Calculated properties

With r2SCAN, we obtain for KMoO3(IO3) (P21/c) a highest polar LO phonon frequency of 970 1/cm. Calculations on CrNbO4 (#109) with r2SCAN+U and HSE06 yield a highest polar LO phonon frequency of 820 1/cm. Calculations on YNiSb (#216) with r2SCAN yield a highest polar LO phonon frequency of 210 1/cm. With r2SCAN+U and HSE06, we obtain for Sc2V2O7 (P-1) a highest polar LO phonon frequency of 893 1/cm. Calculations on InSe3 (#1) with r2SCAN and r2SCAN+rVV10 yield a highest polar LO phonon frequency of 239 1/cm. With r2SCAN and r2SCAN+rVV10, we obtain for BiIn3S6 (P21/m) a highest polar LO phonon frequency of 353 1/cm. Calculations on AuAsO4 (#82) with r2SCAN yield a highest polar LO phonon frequency of 855 1/cm. With r2SCAN+U and HSE06, we obtain for La2AlVO6 (#14) a highest polar LO phonon frequency of 740 1/cm. Calculations on Cs2ThCl6 (P-3m1) with r2SCAN and r2SCAN+rVV10 yield a highest polar LO phonon frequency of 298 1/cm. With r2SCAN and r2SCAN+rVV10, we obtain for Rb2WSe4 (#62) a highest polar LO phonon frequency of 330 1/cm. With r2SCAN, we obtain for La3AgO6 (#10) a highest polar LO phonon frequency of 636 1/cm. With r2SCAN+U and HSE06, we obtain for rutile MnO2 a highest polar LO phonon frequency of 832 1/cm.